Simulation summary

HfSiC2(11-20) slab [R3m], 6.6 Å film
functional: r²SCAN
electron affinity: 2.8 eV

theta-Al2O3 [C2/m], (100) surface, 11.5 Å film
functional: MACE-MPA-0 (machine-learned potential)
surface energy: 0.6 J/m2
observed: Al2O3 (phase not stated): mean surface energy = 0.905 J/m² (polycrystal)

Ga2AlAsSb2 [Imm2]
functional: PET-MAD-S 1.6 (machine-learned potential)
volume: 27 Å³/atom

CrOCl, neutral vacancy on the Cl sublattice (V_{Cl}) in a sheet, 24-atom cell
functional: LDA
remark: doubtful
electron affinity: 4.9 eV